gaseous Nb(OH)⁺, quartet, cation of: hydroxoniobium by ωB97X-D3(BJ) -> r(Nb-O) 1.787 angstrom
the gas-phase reaction Mo2Br8 → 2 MoBr4 by optB88-vdW//PBE0-D3(BJ) (remark: not checked against measurements; a ground state's spin is unsure) -> reaction enthalpy for dissociation at 298 K 36.1 kJ/mol
amorphous indium gallium zinc oxide with an atomic ratio of In:Ga:Zn = 1:1:2, Ga atom (bonded to 4 O at 1.82 to 1.90 Å), pristine, quenched model 4 by HSE06 on r²SCAN geometries (remark: such values missed their lab check; a learned potential made the glass) -> gallium-71 quadrupolar coupling C_Q 21.3 MHz
In_4/α-cristobalite SiO2(101), F coverage 4.9 per nm², lowest total energy among the structures sampled, no cluster-surface reaction by HSE06+D3(BJ)//r²SCAN+rVV10 (remark: the same calculation in r2SCAN+rVV10 missed its lab check) -> per-atom dissociation energy of the supported cluster into isolated adatoms 1.00 eV, average energy per atom needed to remove all atoms of the cluster from the surface to vacuum as free atoms 1.41 eV, energy cost of dividing into two surface-bound clusters with 2 and 2 atoms 1.80 eV